DFT results

- SiH3(NMe2) adsorbed on α-cristobalite SiO2(101) with 4.9 single silanols per nm², undissociated, 0.61 molecules/nm²: ωB97M-V//r²SCAN+rVV10 (remark: the same calculation in r2SCAN+rVV10 missed its lab check) adsorption energy E_ads (negative = exothermic) -0.70 eV
- iPrOH adsorbed on bare amorphous InGaZnO4, undissociated, 0.86 molecules/nm²: r²SCAN+rVV10 (remark: not checked against measurements; one small patch, and a learned potential made the glass) adsorption energy E_ads (negative = exothermic) -1.82 eV
- NF3 on the Ge(100)-(2×1):Cl surface, one Cl on every dimer atom, undissociated, 0.78 molecules/nm²: RPBE-D3//r²SCAN+rVV10 (remark: not checked against measurements; at best metastable, as a reacted form is lower in r2SCAN+rVV10) adsorption energy E_ads (negative = exothermic) -0.07 eV
- F/α-Al2O3(0001) (bare surface), coverage of 0.73 × 10¹⁴ cm⁻²: RPBE-D3//r²SCAN+rVV10 (remark: not checked against measurements; the gap nearly closes, so it's sensitive to the cell and method) adsorption energy E_ads (negative = exothermic) -3.61 eV, adsorption energy using one-half the total energy of free F2 as the zero -2.63 eV
- CHF3 adsorbed on β-Si3N4(0001) with 6.0 OH and 6.0 NH per nm², coverage 0.67 per nm², intact: rev-vdW-DF2//r²SCAN+rVV10 (remark: not checked against measurements; the surface is metastable, as it has a lower form) adsorption energy E_ads (negative = exothermic) -0.25 eV
- MoH2Cp2 adsorbed on Si-terminated Mo5Si3(110): rev-vdW-DF2 (remark: this method missed its lab check) E_ads (negative if bound) -1.57 eV, formation energy relative to Mo(s), CH4(g) and H2(g) 10.22 eV
- H2S adsorbed on fluorinated anatase TiO2(001), with 4.7 terminal F per nm², undissociated, 0.78 molecules/nm²: r²SCAN+rVV10 (remark: not checked against measurements; the real surface's reconstruction is left out) adsorption energy E_ads (negative = exothermic) -0.66 eV
- Ru(acac)3 adsorbed on Mo(110), with half a layer of O in threefold hollows (2×1), undissociated, 0.55 molecules/nm²: r²SCAN+rVV10 (remark: not checked against measurements; partly dissociated, with a bond stretched by over 18%) adsorption energy E_ads (negative = exothermic) -2.03 eV
- SiPh(OMe)3 adsorbed on Si0.5Ge0.5(100)-(2×1), with one H on each dimer atom, undissociated, 0.41 molecules/nm²: r²SCAN+rVV10 (remark: not checked against measurements; one random arrangement of the alloy) adsorption energy E_ads (negative = exothermic) -0.54 eV
- benzene adsorbed on W(110), with half a layer of O in threefold hollows (2×1), undissociated, 0.88 molecules/nm²: vdW-DF2 (remark: not checked against measurements) adsorption energy E_ads (negative = exothermic) -0.53 eV
- SiBr2(ads) on TiSi2(021) (C49 structure, Si termination, a < c < b): r²SCAN+rVV10//rev-vdW-DF2 (remark: the same calculation in rev-vdW-DF2 missed its lab check; some starts fell apart, so it may be short-lived) E_ads (negative if bound) -2.56 eV, E_form (ref. HBr(g), SiH4(g), H2(g)) -2.50 eV
- Si-terminated MoSi2(10-11) slab (hexagonal bulk structure) with HCl adsorbed: r²SCAN+rVV10//rev-vdW-DF2 (remark: the same calculation in rev-vdW-DF2 missed its lab check; some starts fell apart, so it may be short-lived) E_ads (negative if bound) -0.26 eV
- NH3/WC(0001) (W-terminated, clean), undissociated, 1.14 molecules/nm²: rev-vdW-DF2 (remark: the same calculation in r2SCAN+rVV10 missed its lab check) adsorption energy E_ads (negative = exothermic) -1.25 eV
- NO adsorbed on the Al/Ni-terminated NiAl(110) surface: RPBE//rev-vdW-DF2 (remark: the same calculation in rev-vdW-DF2 missed its lab check) E_ads (negative if bound) -1.06 eV, E_form (ref. NH3(g), H2O(g), H2(g)) 3.04 eV
- adsorbed NH3 on the silicon-terminated (210) surface of TiSi (indexed with b < c < a): optB88-vdW//rev-vdW-DF2 (remark: the same calculation in rev-vdW-DF2 missed its lab check) E_ads (negative if bound) -1.21 eV
- CF4(ads) on clean Co(0001), undissociated, 1.19 molecules/nm²: rev-vdW-DF2 (remark: the same calculation in r2SCAN+rVV10 missed its lab check) adsorption energy E_ads (negative = exothermic) -0.14 eV
- HCl adsorption on fluorinated bixbyite Y2O3(111), bridging F coverage 3.1 nm⁻², undissociated, 0.52 molecules/nm²: RPA@PBEsol//r²SCAN+rVV10 (remark: not checked against measurements; at best metastable, as a reacted form is lower in r2SCAN+rVV10) adsorption energy E_ads (negative = exothermic) -0.29 eV
- PCl3 on the Si(100)-(2×1):Cl surface, one Cl on every dimer atom, undissociated, 0.85 molecules/nm²: ωB97M-V//r²SCAN+rVV10 (remark: not checked against measurements) adsorption energy E_ads (negative = exothermic) -0.34 eV
- AlMe3 adsorbed on fluorinated wurtzite ZnO(10-10), with 11.9 F per nm², undissociated, 0.75 molecules/nm²: rev-vdW-DF2//r²SCAN+rVV10 (remark: not checked against measurements; counts from the monomer, though the vapour can be largely dimers; the surface is metastable, as it has a lower form; a bond of the surface opens) adsorption energy E_ads (negative = exothermic) -1.49 eV
- bis(hexafluoroacetylacetonato)copper adsorbed on bare Cu(111), undissociated, 0.67 molecules/nm²: rev-vdW-DF2 (remark: the same calculation in r2SCAN+rVV10 missed its lab check; partly dissociated, with a bond stretched by over 18%) adsorption energy E_ads (negative = exothermic) -1.71 eV
- SiHCl3 on Ni-terminated δ-Ni2Si(100), indexed with b < a < c: r²SCAN+rVV10//rev-vdW-DF2 (remark: the same calculation in rev-vdW-DF2 missed its lab check; some starts fell apart, so it may be short-lived) E_ads (negative if bound) -1.81 eV, E_form (ref. HCl(g), SiH4(g), H2(g)) -4.35 eV
- tricarbonyl(1,3-cyclohexadiene)ruthenium adsorbed on TiN(111), with a full layer of O in the places of the next N, and H on one O in three, undissociated, 1.08 molecules/nm²: rev-vdW-DF2 (remark: not checked against measurements; an idealized termination) adsorption energy E_ads (negative = exothermic) -0.74 eV
- SiCl3N(CH3)2 adsorbed on the Si-terminated TaSi2(10-12) surface: RPBE//rev-vdW-DF2 (remark: the same calculation in rev-vdW-DF2 missed its lab check) E_ads (negative if bound) 0.39 eV, formation energy with gas-phase CH4, NH3, SiH4, HCl and H2 molecules as reference 0.20 eV
- HNMe2 adsorbed on bare β-Mo2N(001), undissociated, 0.69 molecules/nm²: vdW-DF2 (remark: the same calculation in r2SCAN+rVV10 missed its lab check; the surface is metastable, as it has a lower form) adsorption energy E_ads (negative = exothermic) -1.23 eV
- N2H4 on Ru(0001) with 9.8 preadsorbed O atoms per nm², cell cross-section 1.02 nm^2: r²SCAN+rVV10//rev-vdW-DF2 (remark: the same calculation in rev-vdW-DF2 missed its lab check on clean surfaces) E_ads (negative if bound) -2.27 eV, ΔΔE_ads vs. clean surface (positive = weaker binding) -0.36 eV
- CO2 adsorbed on freestanding monolayer h-BN, undissociated, 0.74 molecules/nm²: r²SCAN+rVV10 (remark: not checked against measurements) adsorption energy E_ads (negative = exothermic) -0.18 eV
- EtNH2 adsorbed on fluorinated monoclinic HfO2(-111), with 18.3 F per nm², coverage 0.76 per nm², intact: RPBE-D3//r²SCAN+rVV10 (remark: not checked against measurements; the surface is metastable, as it has a lower form; a bond of the surface opens) adsorption energy E_ads (negative = exothermic) -1.36 eV
- Al(CH3CH(CH2)CH3)2(EtCp) adsorbed on Al/Co-terminated CoAl(110): optB88-vdW//rev-vdW-DF2 (remark: the same calculation in rev-vdW-DF2 missed its lab check; the program warned about an electronic state) E_ads (negative if bound) -2.92 eV, formation energy relative to Al(s), CH4(g) and H2(g) 8.90 eV
- SO2 on unpassivated CoSi2(111), Si-Co-Si trilayer-terminated, undissociated, 0.91 molecules/nm²: rev-vdW-DF2 (remark: not checked against measurements) adsorption energy E_ads (negative = exothermic) -2.22 eV
- MoOI2 adsorbed on the Si-terminated Mo3Si(110) surface: RPBE//rev-vdW-DF2 (remark: the same calculation in rev-vdW-DF2 missed its lab check) E_ads (negative if bound) -2.82 eV, formation energy referenced to solid Mo and gas-phase HI, H2O and H2 -2.39 eV
- C2H5OH adsorbed on bare Ni(111), undissociated, 1.20 molecules/nm²: r²SCAN+rVV10 (remark: this method missed its lab check) adsorption energy E_ads (negative = exothermic) -0.83 eV
- N2 on Rh(111) with 11.9 preadsorbed F atoms per nm², cell cross-section 1.01 nm^2: rev-vdW-DF2 (remark: this method missed its lab check on clean surfaces) E_ads (negative if bound) -0.51 eV, ΔΔE_ads vs. clean surface (positive = weaker binding) 0.13 eV